Computed values

crystal & space group & system & theory & remark & calculated bandgap energy [eV] \\
\hline
Li2Ga2Se3Te & C2, #5 & same cell size and shape as Li2Ga2S3Te & RS-DDH & - & 3.13 \\
MgYRh2Ga2 & P-3m1, #164 & - & PBEsol+DMFT & - & 0.00 \\
Cd2HgMg2S4Se & Imm2, #44 & - & r2SCAN & doubtful & 0.00 \\
Mg2C3 & Pnnm, #58 & -2% (001) biaxial strain & r2SCANh & - & 2.77 \\